At the MACE-MPA-0 (machine-learned potential) level, SnBa2 (#62) (ε_[001] = +4.5%, uniaxial) shows an energy relative to the unstrained cell of 6.021 meV/atom and a uniaxial stress, positive in tension of 0.975 GPa.
At the PBEsol level, Fe2Co3Ni3 (Pmmm) (+3% biaxial strain in the (001) plane) (remark: doubtful) shows an energy relative to the unstrained cell of 11.82 meV/atom.
At the LDA level, SiC (#156) (+3.38% shear deformation between [0001] and [1-100]) shows an energy relative to the unstrained cell of 6.004 meV/atom and a shear stress of 5.594 GPa.
At the PBEsol level, AlIn5P4As2 (#156) ((0001) plane strained biaxially by -1%) shows an energy relative to the unstrained cell of 2.317 meV/atom and a mean in-plane stress, positive in tension of -1.418 GPa.
According to Tersoff (force field), Ge5Si11 (Pm) (+1% biaxial strain in the (001) plane) has an energy relative to the unstrained cell of 2.620 meV/atom and a mean in-plane stress, positive in tension of 1.995 GPa.
At the PBE+D3(BJ) level, SbGaSe2Te (#8) ((100) plane strained biaxially by +2%) shows an energy relative to the unstrained cell of 4.422 meV/atom and a mean in-plane stress, positive in tension of 1.446 GPa.
According to r2SCAN, PdPtTe4 (#14) (ε_[001] = +1.2%, uniaxial) has an energy relative to the unstrained cell of 0.749 meV/atom and a uniaxial stress, positive in tension of 0.790 GPa.
At the Stillinger-Weber (force field) level, an isolated sheet of W2Se3S (+2% uniaxial strain along the shortest lattice vector) shows an energy relative to the unstrained cell of 4.575 meV/atom and a uniaxial stress, positive in tension of 2.377 N/m.
At the EAM (force field) level, PdFe7 (#65) (under uniaxial strain of +2% in the [100] direction, other dimensions fixed) shows an energy relative to the unstrained cell of 3.301 meV/atom and a uniaxial stress, positive in tension of 4.286 GPa.
According to PBEsol, Ag3BO3 (R32) (-2.4% uniaxial strain along [0001]) has an energy relative to the unstrained cell of 1.458 meV/atom and a uniaxial stress, positive in tension of -1.382 GPa.
At the PBEsol level, YLa3O6 (#8) ((001) plane strained biaxially by -1%) shows an energy relative to the unstrained cell of 2.540 meV/atom and a mean in-plane stress, positive in tension of -2.484 GPa.
At the SevenNet-l3i5 (machine-learned potential) level, SnGaNi6 (#187) ((0001) plane strained biaxially by +3.6%, remaining dimensions unchanged) shows an energy relative to the unstrained cell of 33.29 meV/atom and a mean in-plane stress, positive in tension of 10.89 GPa.